Computed values

wet-etch step in which HCl in water breaks the In-O bond of the In2O3 cluster model In(OH)F(H2O)-OIn(OH)2(H2O), 3 additional explicit water molecules, 1 M preassociated etchant, incoming ligand binds to the metal first by ωB97M-V/SMD//B3LYP-D4 (remark: this method missed its lab check; includes the metal's uptake of water; the metal may hold too few waters; forms with a further bridge, which can be much lower, were left out) → Gibbs energy of the reactant complex relative to the separated reactants (25 °C) -98.2 kJ/mol, Gibbs energy of the first transition state relative to the separated reactants (In-Cl forms, 25 °C) -53.2 kJ/mol, Gibbs energy of the intermediate relative to the separated reactants (with the bond whole and a new group other than water on the metal, 25 °C) -116.6 kJ/mol, Gibbs energy of the second transition state relative to the separated reactants (In-O breaks, 25 °C) -72.2 kJ/mol, Gibbs energy of the product complex relative to the separated reactants (25 °C) -74.9 kJ/mol
Zr-O bond breaking by HF(aq) plus H3O⁺(aq) in ZrO2 modeled as a Zr(OH)3-OZr(OH)3 cluster, 3 additional explicit water molecules, 1 M preassociated etchant, incoming ligand binds to the metal first by PBE0-D3(BJ)/SMD//B3LYP-D4 (remark: this method missed its lab check; includes the metal's uptake of water; the metal may hold too few waters; forms with a further bridge, which can be much lower, were left out) → Gibbs energy of the reactant complex relative to the separated reactants (25 °C) -99.9 kJ/mol, Gibbs energy of the first transition state relative to the separated reactants (Zr-F forms, 25 °C) -71.6 kJ/mol, Gibbs energy of the intermediate relative to the separated reactants (with the bond whole and a new group other than water on the metal, 25 °C) -145.0 kJ/mol, Gibbs energy of the second transition state relative to the separated reactants (Zr-O breaks, 25 °C) -102.3 kJ/mol, Gibbs energy of the product complex relative to the separated reactants (25 °C) -111.6 kJ/mol
the aqueous cleavage of the Si-H bond of Si(SiH3)3-H (a cluster model of silicon) by two HF, 3 further explicit waters, etchant at 1 mol/L, its parts already together, direct path with no adduct by ωB97M-V/C-PCM//B3LYP-D4 (remark: this method missed its lab check) → Gibbs energy of the reactant complex relative to the separated reactants (25 °C) 40.8 kJ/mol, Gibbs energy of the transition state relative to the separated reactants (Si-F forms, Si-H breaks and 5 H transfers, 25 °C) 114.1 kJ/mol, Gibbs energy of the product complex relative to the separated reactants (25 °C) -16.3 kJ/mol
aqueous oxidation of the Si-Si bond of SiH2(OH)-Si(SiH3)(GeH3)2 (a cluster model of SiGe) by HO2⁻, 3 additional explicit water molecules, 1 M etchant, stepwise oxidation by LC-ωPBE-D3(BJ)/SMD//B3LYP-D4 (remark: this method missed its lab check) → Gibbs energy of the reactant complex relative to the separated reactants (25 °C) -3.4 kJ/mol, Gibbs energy of the first transition state relative to the separated reactants (Si-O forms, 25 °C) 28.4 kJ/mol, Gibbs energy of the intermediate relative to the separated reactants (adduct, 25 °C) 1.8 kJ/mol, Gibbs energy of the second transition state relative to the separated reactants (Si-O forms, Si-Si breaks, O-O breaks and H transfer, 25 °C) 51.3 kJ/mol, Gibbs energy of the product complex relative to the separated reactants (25 °C) -501.7 kJ/mol
Si–C bond-breaking reaction of Si(OH)3-CH2SiH3 (a cluster modeling SiC or SiCO) with OH⁻ in water, no further explicit waters, etchant at 1 mol/L, associative path by ωB97M-V/C-PCM//B3LYP-D4 (remark: this method missed its lab check; with so few waters the separated reactants lie too high, so the etchant seems too reactive) → Gibbs energy of the reactant complex relative to the separated reactants (25 °C) -64.6 kJ/mol, Gibbs energy of the first transition state relative to the separated reactants (Si-O forms, 25 °C) -11.9 kJ/mol, Gibbs energy of the intermediate relative to the separated reactants (adduct, 25 °C) -40.3 kJ/mol, Gibbs energy of the second transition state relative to the separated reactants (Si-C breaks and H transfer, 25 °C) 5.0 kJ/mol, Gibbs energy of the product complex relative to the separated reactants (25 °C) -129.4 kJ/mol
F⁻-induced rupture of the Si–Si bond in the model silicon cluster Si(SiH3)(OH)2-SiH3 in water with NH4⁺ present, associative mechanism, 3 additional explicit waters, preformed etchant complex at 1 mol/L by LC-ωPBE-D3(BJ)/SMD//B3LYP-D4 (remark: this method missed its lab check) → Gibbs energy of the reactant complex relative to the separated reactants (25 °C) 13.8 kJ/mol, Gibbs energy of the first transition state relative to the separated reactants (Si-F forms, 25 °C) 42.4 kJ/mol, Gibbs energy of the first intermediate relative to the separated reactants (adduct, 25 °C) 33.2 kJ/mol, Gibbs energy of the second transition state relative to the separated reactants (Si-Si breaks, 25 °C) 63.9 kJ/mol, Gibbs energy of the second intermediate relative to the separated reactants (with the bond broken and a new group on the center, 25 °C) 47.8 kJ/mol, Gibbs energy of the third transition state relative to the separated reactants (H transfer, 25 °C) 50.5 kJ/mol
the aqueous cleavage of the In-N bond of In(OH)2(H2O)-NHIn(OH)2(H2O) (a cluster model of InN) by HF, 3 further explicit waters, etchant at 1 mol/L, a path on which the metal first binds the new group by PBE0-D3(BJ)/SMD//B3LYP-D4 (remark: this method missed its lab check; includes the metal's uptake of water; the metal may hold too few waters; forms with a further bridge, which can be much lower, were left out) → Gibbs energy of the reactant complex relative to the separated reactants (25 °C) -47.3 kJ/mol, Gibbs energy of the first transition state relative to the separated reactants (In-F forms, 25 °C) -30.4 kJ/mol, Gibbs energy of the intermediate relative to the separated reactants (with the bond whole and a new group other than water on the metal, 25 °C) -55.3 kJ/mol, Gibbs energy of the second transition state relative to the separated reactants (In-N breaks and H transfer, 25 °C) 17.4 kJ/mol, Gibbs energy of the product complex relative to the separated reactants (25 °C) -54.2 kJ/mol
the aqueous cleavage of the Si-O bond of Si(OH)2-O in the ring Si(OH)2O(Si(OH)2O)2 (a cluster model of strained SiO2) by acid hydrolysis with H3O⁺, 3 further explicit waters, etchant at 1 mol/L, associative path by ωB97M-V/C-PCM//B3LYP-D4 (remark: this method missed its lab check; probably too high, as the hydronium must stay beside the bond) → Gibbs energy of the reactant complex relative to the separated reactants (25 °C) 25.0 kJ/mol, Gibbs energy of the first transition state relative to the separated reactants (Si-O forms, 25 °C) 76.0 kJ/mol, Gibbs energy of the first intermediate relative to the separated reactants (adduct, 25 °C) 64.5 kJ/mol, Gibbs energy of the second transition state relative to the separated reactants (H transfer, 25 °C) 83.2 kJ/mol, Gibbs energy of the second intermediate relative to the separated reactants (adduct, 25 °C) 81.0 kJ/mol, Gibbs energy of the third transition state relative to the separated reactants (Si-O breaks and H transfer, 25 °C) 84.6 kJ/mol
the aqueous oxidation of the Ge-Si bond of GeH(SiH3)F-SiH3 (a cluster model of SiGe) by HO2⁻, 3 further explicit waters, etchant at 1 mol/L, multistep oxidation by ωB97M-V/C-PCM//B3LYP-D4 (remark: this method missed its lab check) → Gibbs energy of the reactant complex relative to the separated reactants (25 °C) 11.0 kJ/mol, Gibbs energy of the first intermediate relative to the separated reactants (adduct, 25 °C) 10.0 kJ/mol, Gibbs energy of the second intermediate relative to the separated reactants (with the bond whole, 25 °C) -9.1 kJ/mol, Gibbs energy of the third transition state relative to the separated reactants (Ge-O forms, Ge-Si breaks, O-O breaks and H transfer, 25 °C) 10.0 kJ/mol, Gibbs energy of the product complex relative to the separated reactants (25 °C) -475.0 kJ/mol
aqueous cleavage of the Si-O bond of Si(OH)3-OH by H2O2 (keeping its O-O bond), 3 additional explicit water molecules, 1 M etchant, associative mechanism by DLPNO-CCSD(T)/CBS//B3LYP-D4 plus ωB97M-V/SMD solvation (remark: this method missed its lab check) → Gibbs energy of the reactant complex relative to the separated reactants (25 °C) 20.7 kJ/mol, Gibbs energy of the first intermediate relative to the separated reactants (adduct, 25 °C) 84.4 kJ/mol, Gibbs energy of the second intermediate relative to the separated reactants (adduct, 25 °C) 67.5 kJ/mol, Gibbs energy of the third intermediate relative to the separated reactants (adduct, 25 °C) 65.8 kJ/mol, Gibbs energy of the third transition state relative to the separated reactants (Si-O breaks, 25 °C) 70.0 kJ/mol, Gibbs energy of the product complex relative to the separated reactants (25 °C) 31.6 kJ/mol
Si-O bond breaking by F⁻(aq) in SiO2 modeled as a Si(OH)2F-OSiH3 cluster, 3 additional explicit water molecules, 1 M etchant, associative mechanism by DLPNO-CCSD(T)/CBS//B3LYP-D4 plus ωB97M-V/SMD solvation (remark: this method missed its lab check) → Gibbs energy of the reactant complex relative to the separated reactants (25 °C) 14.9 kJ/mol, Gibbs energy of the first transition state relative to the separated reactants (Si-F forms, 25 °C) 28.6 kJ/mol, Gibbs energy of the intermediate relative to the separated reactants (adduct, 25 °C) 2.9 kJ/mol, Gibbs energy of the second transition state relative to the separated reactants (Si-O breaks, 25 °C) 64.5 kJ/mol, Gibbs energy of the product complex relative to the separated reactants (25 °C) 12.1 kJ/mol
aqueous cleavage of the Sn-O bond of Sn(OH)3-OIn(OH)2(H2O) (a cluster model of an oxide of In, Ga, Zn or Sn, such as IGZO or ITO) by oxalic acid, 1 M etchant, 3 more waters treated explicitly, bond from the metal to the incoming group forms first by ωB97M-V/SMD//B3LYP-D4 (remark: this method missed its lab check; includes the metal's uptake of water; the metal may hold too few waters; forms with a further bridge, which can be much lower, were left out) → Gibbs energy of the reactant complex relative to the separated reactants (25 °C) -23.9 kJ/mol, Gibbs energy of the intermediate relative to the separated reactants (with the bond whole and a new group other than water on the metal, 25 °C) -72.4 kJ/mol, Gibbs energy of the second transition state relative to the separated reactants (Sn-O breaks, 25 °C) -6.7 kJ/mol, Gibbs energy of the product complex relative to the separated reactants (25 °C) -21.7 kJ/mol